DFT results

Formula & System & Functional & Remark & Log10 of the uptake rate on W(110) over that on fluorinated Si3N4 (150 °C) \\
\hline
bare W(110) versus amorphous Si3N4 with 4.3 F and 4.3 NH per nm² & initial uptake of tetrakis(dimethylamido)hafnium after the inhibitor (dimethylamino)trimethylsilane (100 Pa; a layer with a one-molecule gap in each cell wherever it stays), P_prec = 10 Pa & transition-state theory on optB88-vdW//r²SCAN+rVV10 (no better than guessing on published processes) & r2SCAN+rVV10 missed its lab check on sticking probabilities; first steps on ideal surfaces, not a film's selectivity; one patch of a glass that a learned potential made; the slab has a lower form; this approach missed its lab check on selectivity; uptake on W(110) may be too high & 0.3 \\